clean TiN(100), reaction [C6H5O3P]H* + MoCl5 → [C6H5O3P]MoCl4* + HCl at a full inhibitor layer of phenylphosphonic acid (bound by PhPO3H2 → PC6H6O3* + ½ H2; 4.5 per nm²), less one molecule per cell,, 1.78 nm² cell by r2SCAN+rVV10 (remark: not checked against measurements; an unconfirmed saddle; the adsorbed precursor is ionized, so this holds only at about one per cell) → activation energy E_a referenced to the adsorbed state 2.19 eV